First-principles data

MnNi3Ga, (110)-cut slab, thickness: approx. 8 Å, indexing: ordered cell, substitution: Pt for outermost Ni by r²SCAN (remark: doubtful: the cells may differ in a second way, such as a distortion that only some of them made, so their differences needn't come from the stated change) → density of states within about 0.2 eV of the Fermi level 0.622 states/eV per atom, spin polarisation near the Fermi level -23.98 %, largest spin moment on one atom 4.145 μB
NaSrBi (space group P-62m), (10-10) face, 21.6 Å slab by sX-LDA (remark: doubtful: it includes the strain energy of another functional's geometry) → surface energy 0.6 J/m2
NaMn3O6 (space group C2/m), (010) face, 12.6 Å slab by r²SCAN → mean distance to the nearest neighbour 1.931 Å, distance between the film's outermost nuclei 11.21 Å, shortest distance between two atoms 1.824 Å
Sn2Si5CGe6 (space group P1), neutral Si monovacancy (V_Si) (site 5 of 5), relative to the pure elements, supercell of 28 atoms by MACE-MPA-0 (machine-learned potential) → formation energy 0.6 eV
Sr2O5I (space group C2), (100) face, 13.6 Å slab by vdW-DF-cx (remark: doubtful: the cells may differ in a second way, such as a distortion that only some of them made, so their differences needn't come from the stated change) → density of states within about 0.2 eV of the Fermi level 0.418 states/eV per atom
RuPt (space group P4/nmm), (110) face, 3.8 Å slab by r²SCAN → surface energy 2.6 J/m2
Ca5LaN4 (space group C2/m) by HSEsol → calculated band gap 0.0 eV
Ta2Cr (space group I4/mmm), (001) surface, 4.8 Å film by GGA-PBEsol → surface energy 2.9 J/m2
IrNi5 (space group Amm2) by r²SCAN → lattice constant a 4.106 Å, lattice constant b 2.554 Å, lattice constant c 12.99 Å
ScNb2B6 (space group P6/mmm) by r²SCAN → lattice constant a 5.372 Å, lattice constant c 3.369 Å, density 5.830 g/cm³, mean distance to the nearest neighbour 2.011 Å, shortest distance between two atoms 1.787 Å
Sr2Ca2Mg (space group I4/mmm), (100) face, 8.3 Å slab by HSE (remark: doubtful: it includes the strain energy of another functional's geometry) → surface energy 0.5 J/m2
ordered Ge0.0625Si0.9375 (space group R3), Al substitutional on Si (Al_Si) (site 5 of 7), 1 out of 30 by HSE (remark: doubtful) → density of states within about 0.4 eV of the Fermi level 0.123 states/eV per atom